DFT results

crystal & space group & case & theory & result \\
\hline
La4Ir2Rh & C2/m & (001) surface, 12.6 Å film & hybrid DFT (HSE06) & N(E) within ~0.2 eV of E$_{F}$ 0.471 states/eV per atom \\
Fe$_{5}$WSi$_{4}$ & - & (110)-oriented film, about 8 Å thick (on the ordered crystal's own axes), with Co for the outermost Fe & hybrid DFT (HSE06) & N(E) within ~0.2 eV of E$_{F}$ 0.292 states/eV per atom \\
L12 TiPt$_{3}$ & Pm$\bar{3}$m, cubic & substitutional Sn on the Ti site, 12.5% Sn & hybrid DFT (HSE06) & N(E) within ~0.4 eV of E$_{F}$ 0.295 states/eV per atom \\
BaSr$_{2}$CrF$_{8}$ & P$\bar{1}$, triclinic & neutral Cu in an interstitial position, 36-atom cell & DFT (PBEsol) & total magnetization of the cell 11 μB; maximum local spin moment 3.152 μB \\